DFT results

formula, theory, remark, result
LaPb3(100) deposited on Fe2O3(10-11), r2SCAN+rVV10, this method failed a lab check: work of separation, work of separation 1.87 J/m²
junction between BaTi0.25Hf0.75O3 and SrSnO3 (substrate: BaTi0.25Hf0.75O3(001)), a dielectric-dependent hybrid + spin-orbit coupling, this method failed a lab check: barrier for electrons, electron barrier from the first layer into the second -0.864 eV
Au(001)/rock salt-type MgO(110), r2SCAN+rVV10, -, spacing 2.35 Å
interface between Mo3Si and amorphous HfSiO4, r2SCAN meta-GGA, a learned potential made the glass, work function of the parted electrode 4.058 eV; unrelaxed work of separation 1.142 J/m²